First-principles data

When the band of the bend of CH bonded to two C and Hf (the 5th highest in wavenumber of 5 such; 3 modes per cell) at the reacting site after the step O-Hf(C5H5)(NMe2)(OH)* + H2O → O-Hf(C5H5)(OH)2* + HNMe2 (earlier: HfCp(NMe2)3 binds at O-H and loses NMe2 as HNMe2, then H2O replaces the grafted group's NMe2 with OH, releasing HNMe2) on α-cristobalite SiO2(101) slab bearing 4.9 single silanols (≡Si-OH) per square nanometer of surface (1.6 nm² per periodic cell) is calculated with r2SCAN+rVV10 (remark: such values missed their lab check in r2SCAN+rVV10; the product may have lower forms), the harmonic vibrational frequency of the band's lowest mode is 810 1/cm and the max. harmonic freq. in the band is 825 1/cm.
We ran r2SCAN+rVV10 on the band of the wag of NH2 bonded to Hf and Si (mixed with the Si-N stretch of NH bonded to Hf and Si; the higher in wavenumber of 2 such; 2 modes per cell) at the reacting site after the step N-H* + N-HfCl3* → (N)2HfCl2* + HCl (earlier: HfCl4 binds at N-H and loses Cl as HCl) on β-Si3N4(0001) (NH2: 6.0 nm⁻², NH: 6.0 nm⁻²) (1.5 nm² per periodic cell) (remark: such values missed their lab check in r2SCAN+rVV10; the product may have lower forms) and found that its harmonic vibrational frequency of the band's lowest mode is 869 1/cm, its max. harmonic freq. in the band is 888 1/cm, its harmonic frequency (E ⊥ surface) is 881 1/cm and its ω_harm (E ∥ surface) is 872 1/cm.